TaNbCo6 in P4/mmm, #123, at 4 GPa
functional: r²SCAN
density of states N(E) averaged over approximately EF ± 0.2 eV: 0.856 states/eV per atom

MnVO4 in Cmmm, #65
functional: GGA-PBEsol
density of states N(E) averaged over approximately EF ± 0.2 eV: 0.484 states/eV per atom
spin polarization near EF: -27.80 %
largest local magnetic moment (spin contribution): 2.588 μB